Simulation summary

DFT-r2SCAN gives the (La_Hf–H_i) defect complex in monoclinic hafnium dioxide in P21/c, no. 14 (charge state -2) a QTAIM charge of a single O atom 1.9 Å away from the defect centre of -1.28 e, a QTAIM charge of a single O atom 2.1 Å away from the defect centre of -1.28 e, a QTAIM charge of a single Hf atom 2.7 Å away from the defect centre of 2.59 e, a QTAIM charge of a single O atom 2.7 Å away from the defect centre of -1.35 e, an average Bader charge of 2 O atoms 2.8 Å from the defect center of -1.29 e and a QTAIM charge of a single O atom 2.9 Å away from the defect centre of -1.31 e.
DFT-r2SCAN gives an O atom (bonded to 2 Ga and 1 Zn; 2.55 Å from the defect) at an O vacancy with one H 2.3 Å away (charge -1; as H on metal; the missing O was bonded to 2 Ga and 1 Zn; the metals nearest to the vacant site are Zn at 1.2 Å, Ga at 1.7 Å, Ga at 2.5 Å, Ga at 3.0 Å and Ga at 3.1 Å) in amorphous oxide of Ga and Zn in the atomic ratio 2:1 (remark: such values missed their lab check; a learned potential made the glass; metals trap two of the electrons) a C_Q(¹⁷O) of 5.28 MHz and an asymmetry parameter of the nuclear quadrupole interaction of 0.23.
r2SCAN molecular dynamics predicts that a recoiling Ga atom in GaP in F-43m (bonded to 4 P, 144-atom cell at 0 K, kicked about 3° off [110], 38° from pointing at a bonded neighbour, on a line that passes 0.2 Å from the Ga atom 3.9 Å ahead) has a maximum excursion d_max of the primary knock-on atom (PKA) following a recoil of 6.91 eV of 2.02 Å, a maximum excursion d_max of the primary knock-on atom (PKA) following a recoil of 8.29 eV of 2.26 Å, a maximum excursion d_max of the primary knock-on atom (PKA) following a recoil of 9.95 eV of 2.53 Å, a maximum excursion d_max of the primary knock-on atom (PKA) following a recoil of 11.9 eV of 2.90 Å, a maximum excursion d_max of the primary knock-on atom (PKA) following a recoil of 13.1 eV of 3.20 Å and a maximum excursion d_max of the primary knock-on atom (PKA) following a recoil of 14.3 eV of 4.82 Å.
PBEsol on r2SCAN geometries gives Mn in solid solution in RhAl (rhodium aluminide) in Pm-3m, no. 221 (element-rich limits at μ_i = μ_i(pure element) or where a vacancy formation energy reaches zero, other compounds neglected) (remark: the same calculation in r2SCAN missed its lab check; this route is in doubt) a Rh-rich equilibrium activation enthalpy of diffusion via V_Rh, with its most stable site as the zero of energy of 7.51 eV and an equilibrium E_a for Rh-vacancy-assisted diffusion from the ground-state site, Al-rich of 3.43 eV.
DFT-HSE06 predicts that Fe_Y in cubic yttrium(III) oxide in Ia-3, no. 206 (substitutional site 8a, coordination number 6 with O ligands, mean bond length at the site 2.28 Å) (remark: less sure for a partly filled d or f shell; the host's gap may be too narrow; this method missed its lab check) has a double donor level (+1/+2) above E_v of 0.61 eV, a double donor level (+1/+2) below E_c of 5.04 eV, a donor level (0/+1) above E_v of 0.91 eV, a donor level (0/+1) below E_c of 4.74 eV, an acceptor level (-1/0) above E_v of 3.30 eV and an acceptor level (-1/0) below E_c of 2.36 eV.
LAK with a full core hole on r2SCAN geometries predicts that an O atom (neighbours Ga at 1.80 Å (which has 4 O), Ga at 1.82 Å (5 O), Zn at 2.09 Å (5 O); 3.04 Å from the defect) at an O vacancy (charge +2; the missing O was bonded to 3 Ga; nearest metals Ga at 2.6 Å, Ga at 2.7 Å, Ga at 2.8 Å, Ga at 3.0 Å and Ga at 3.4 Å) in amorphous oxide of Ga and Zn in the atomic ratio 5:1 (remark: such values missed their lab check; a learned potential made the glass) has an O K-edge absorption onset shift relative to the same atom without the defect of -0.42 eV and a shift in the center of gravity of the O K-edge absorption relative to the same atom without the defect of 0.38 eV.
PBEsol ΔSCF on HSE06 geometries gives an O atom (bonded to 1 Al at 1.82 Å and 2 Zr at 2.09 to 2.11 Å; 2.4 Å from the defect's centre; at the interface) at an O vacancy (charge +1; spin moment 1 μB; 1.8 Å into the amorphous ZrO2 from the interface) in a stack of a-ZrO2/a-Al2O3 stack (remark: atoms' shifts narrowly missed their lab check; one small model of the interface; the mean of any spin-split line) a change in the same atom's O 1s binding energy on introducing the defect of 0.58 eV.
harmonic transition-state theory on rev-vdW-DF2 gives the reaction Cu(hfac)(cod)* → Cu(cod)* + hfac* on Al-terminated θ-CuAl2(001) precovered with 3.8 CH3 per nm² (1.83 nm² cell, cod: 1,5-cyclooctadiene, hfac: hexafluoroacetylacetonate) (remark: this method missed its lab check on clean surfaces' barriers; the surface itself rearranges; the search may have missed a lower arrangement of the layer; may be too fast, as any rise to the separated fragments isn't counted) a log10 γ (reaction probability per gas-phase collision with the surface, no blocking by the layer, 300 °C) of 0.0.
r2SCAN+rVV10 gives the band of the antisymmetric C-H stretch of CH3 bonded to Sn (6 modes per cell) at the reacting site before the step O-SnMe3* + H2O → O-SnMe2(OH)* + CH4 (earlier: SnMe4 binds at O-H and loses Me as CH4) on amorphous InGaZnO4 with 6.9 OH/nm² (lateral cell size 1.2 nm²) (remark: not checked against measurements; one small patch, and a learned potential made the glass) an out-of-plane IR intensity per cell of 9.3 km/mol.
HSE06 on r2SCAN geometries predicts that a Ga atom (bonded to 4 O; 3.63 Å from the defect) at an O vacancy holding two H (charge 0; as two H on metals; the missing O was bonded to 1 In, 1 Ga and 2 Zn; nearest metals Zn at 1.9 Å, Zn at 2.0 Å, In at 2.2 Å, Ga at 2.3 Å and Ga at 3.6 Å) in amorphous In-Ga-Zn-O (In:Ga:Zn = 1:4:1) (remark: such values missed their lab check; a learned potential made the glass; includes a lasting rearrangement of the glass) has a NQCC C_Q for Ga-71 of 25.6 MHz.
RPBE//r2SCAN+rVV10 predicts that the etch reaction HfF4(s) + 4 iPrOH(g) → Hf(OiPr)4(g) + 4 HF(g) of bulk crystalline HfF4 in C2/c (remark: only r2SCAN+rVV10 has a lab check's verdict) has an energy change of the overall reaction per etched atom of 2.70 eV.
r2SCAN on HSE06 geometries predicts that the (Ga_Hf–W_Hf) defect complex in ordered Hf0.5Zr0.5O2 in Pc, no. 7 (polar orthorhombic phase, Hf and Zr in alternate (001) planes, charge 0, spin 1/2, about C1 symmetry, nucleus: Zr with 7 O at 2.06 to 2.27 Å, 3.39 Å from the atom with the most spin) has a N↑ − N↓ in the atom's Voronoi cell of 0.009 electrons.
rev-vdW-DF2 gives the band of the O-H stretch of hydrogen-bonded OH bonded to two Al (the higher in wavenumber of 2 such; one mode per cell) at the reacting site after the step O-SiMe3* + AlMe3 → O-AlMe2* + SiMe4 (earlier: SiMe3(NMe2) binds at O-H and loses NMe2 as HNMe2) on hydroxylated α-Al2O3(0001) slab bearing 15.3 bridging OH per square nanometer of surface (lateral cell size 1.4 nm²) (remark: the product may have lower forms) an avg. bond length (stretching bonds) of 0.969 Å.
harmonic transition-state theory on RPBE//rev-vdW-DF2 predicts that the reaction AlH(Me-amd)* → Al(Me-amd)* + H* on Al/Ru-terminated RuAl(110) (Me-amd: N,N'-dimethylacetamidinate) has a log₁₀ of the forward rate constant k_f (s⁻¹) at 200 °C of 11.7, a log₁₀ of the forward rate constant k_f (s⁻¹) at 300 °C of 12.0 and a log₁₀ of the forward rate constant k_f (s⁻¹) at 400 °C of 12.2.
RPBE//r2SCAN+rVV10 gives the etch step *ZnF + HF(g) → *ZnF-F + H (on 1 O), where F is shared with Zn and Zn (HF splitting its H-F bond) on fluorinated wurtzite ZnO(0001), with 5.6 bridging F per nm² (at a site with one Zn that starts bonded to O at 1.93, O at 1.93, O at 1.94 and F at 2.07 Å, 1.08 nm² cell) (remark: not checked against measurements; the polar slab has an unscreened field) an energy change on adsorption of the intact reactant (negative if bound) of -0.59 eV and an energy change on forming the product from the separated reactants of 0.17 eV.
r2SCAN+rVV10 gives a surface O atom (bonded to 3 Mo, and to Hf of the adsorbate; 0.1 Å above the adsorbate-free surface's top heavy atom; one of 2 alike) beside intact adsorbed Hf(NEtMe)4 on (110) surface of molybdenum with a 2×1 superstructure of oxygen in threefold hollows at half-monolayer coverage (surface coverage 0.55 nm⁻²) (remark: at best metastable, as a reacted form is lower) a smallest bonded O–Mo distance of 2.06 Å, a maximum bond distance r_max(O–Mo) of 2.12 Å and an interatomic distance of the O-Hf bond (substrate to adsorbate) of 2.22 Å.
DFT-r2SCAN predicts that Zr on Si's site next to a vacancy of Si in alpha-quartz SiO2 in P3221 (net spin 0 μB at charge 0 and 1 μB at charge -1) (remark: a lower electronic state was found; one vibration describes it poorly; such values missed their lab check) has a mean number of phonons emitted (Huang–Rhys factor) on relaxing in charge state 0 from the charge -1 geometry of 45, an effective phonon energy ħΩ in charge state 0, along the 0/-1 configuration coordinate of 30 meV, a mean number of phonons emitted (Huang–Rhys factor) on relaxing in charge state -1 from the charge 0 geometry of 170 and an effective phonon energy ħΩ in charge state -1, along the 0/-1 configuration coordinate of 24 meV.
ωB97M-V//ωB97X-D3(BJ) gives the gas-phase dissociative ionization e⁻ + CrCp(OH) → Cr(OH)⁺ + Cp + 2 e⁻ (remark: not checked against measurements) an E_th (thermochemical, 0 K) of 10.79 eV.
HSE06 on r2SCAN geometries predicts that an O atom (bonded to 1 In and 2 Zn; 3.89 Å from the defect) at interstitial H (charge -1; as H on metal; nearest metals Zn at 1.6 Å, In at 1.9 Å, In at 3.1 Å, In at 3.3 Å and Zn at 3.5 Å) in amorphous In-Ga-Zn-O (In:Ga:Zn = 2:1:3) (remark: such values missed their lab check; a learned potential made the glass; usually not the lowest form at this charge) has a C_Q(¹⁷O) of 3.95 MHz.
HSE06 on r2SCAN+rVV10 geometries predicts that 2H-MoS2 (P63/mmc) with F on 6.25% of the S sites (2.3×10²¹ cm⁻³) (bulk layered crystal, periodic array of neutral dopants, at the undoped r2SCAN+rVV10 lattice, site symmetry m, no spin-orbit coupling) (remark: not checked against measurements; another form is close in energy, and other methods may prefer it; one dopant per cell can't show mixed charge states) has a free carriers per dopant in the host bands of 0.00.
binary-encounter-Bethe (BEB) theory on G0W0 levels//ωB97X-D3(BJ) gives gaseous SiMe2(nBu) (name: butyldimethylsilicon) (remark: not checked against measurements) an electron-impact ionization rate constant (Maxwellian EEDF, T_e = 2 eV) of 8.1e-16 m³/s, an electron-impact ionization rate constant (Maxwellian EEDF, T_e = 3 eV) of 5.4e-15 m³/s, an electron-impact ionization rate constant (Maxwellian EEDF, T_e = 5 eV) of 3.3e-14 m³/s and an electron-impact ionization rate constant (Maxwellian EEDF, T_e = 10 eV) of 1.6e-13 m³/s.
r2SCAN ΔSCF predicts that a Ga atom (with a share of the trapped electrons; neighbours O at 1.87, 1.97 and 2.04 Å; nearest metal Ga at 2.54 Å; 3.99 Å from the defect) at an O vacancy holding one H (charge -1; as H on metal; the missing O was bonded to 2 In and 2 Ga; nearest metals Ga at 1.9 Å, In at 2.1 Å, In at 2.2 Å, Ga at 2.3 Å and Ga at 3.6 Å) in amorphous In-Ga oxide (In:Ga = 1:1) (remark: not checked against measurements; a learned potential made the glass; metals trap two of the electrons, and in HSE06 such forms are almost never as stable as charge +1; without the cell's charged background, about 0.2 eV higher per unit of positive charge) has a core-electron binding energy shift ΔCEBE of Ga 2p from the Ga mean in the defect-free film of -0.51 eV.
rev-vdW-DF2 predicts that adsorbed SiHC(CH3)(NCH3)2 on Ni(111) (remark: some starts fell apart, so it may be short-lived) has a net adsorbate charge (Bader partitioning of the electron density) of -0.29 e, a ΔΦ_ads at an area of 0.85 nm² per adsorbate of -1.42 eV and a highest adsorbate normal-mode frequency (harmonic approximation) of 3050 cm^-1.
DFT-HSE06 gives Pt_Pb in galena (lead sulphide) in Fm-3m, no. 225 (remark: a charge may not be stable; this method missed its lab check) a most positive stable charge state of 2 e.